Simulation summary

rhombohedral Ag6Cu [R-3, No. 148]; r²SCAN; mean atomic volume 16.5 Å3/atom
Al5SeS4 [Immm]; r²SCAN; computed band gap 0.00 eV
CeIr3B [Pm-3m], -2.4% biaxial strain in the (001) plane, other dimensions held; GGA-PBEsol; largest atomic spin magnetic moment 0.095 μ_B; E_strain 32.81 meV per atom; average in-plane stress (σ_xx + σ_yy)/2 (tensile > 0) -15.36 GPa
cubic Mg2RuH6 [Fm-3m, No. 225], at 6 GPa; GGA-PBEsol; mean atomic volume 7.4 Å3/atom